{"formula": "MgZn₅S₃Te₃", "sg": "P3m1", "case": "Sb_S (site 1 of 3), 1 in 9", "xc": "LDA", "remark": "doubtful: it includes the strain energy of another functional's geometry", "substitutional energy [eV]": 2.26}